Calculated properties

At the MACE-MPA-0 (machine-learned potential) level, the (110) Ga2Si2O7 surface [#12] (d_slab = 4.8 Å) shows a surface energy γ of 0.45 J/m².
According to r2SCAN meta-GGA, TaMn4Ga [#216] has a density of electronic states g(E) within roughly 0.4 eV on either side of the Fermi level of 0.891 states/eV per atom, a spin polarization ratio near the Fermi energy of 45.13 % and a highest spin moment of any atom of 1.258 Bohr magnetons.